La3SbSe6 [No. 6] by r2SCAN+D4 => net magnetic moment μ 0.0 μ_B/atom
Mg2In2O5 [No. 63] by r²SCAN => net magnetic moment μ 0.0 μ_B/atom